| Crystal | Case | Method | Result |
|---|---|---|---|
| gaseous SiH3F⁺ | doublet, in loosely held pieces, cation of: fluorosilane | ωB97X-D3(BJ) | highest hydrogen atomic spin population (Hirshfeld) 0.13; Hirshfeld spin on F 0.07 |
| gaseous GeH3Cl⁺ | doublet, cation of: chlorogermane | ωB97X-D3(BJ) | highest hydrogen atomic spin population (Hirshfeld) 0.23; Hirshfeld spin on Cl 0.59 |
| gaseous AlH2Cl⁺ | doublet, cation of: chlorodihydridoaluminium | ωB97X-D3(BJ) | highest hydrogen atomic spin population (Hirshfeld) 0.69; Hirshfeld spin on Cl 0.09 |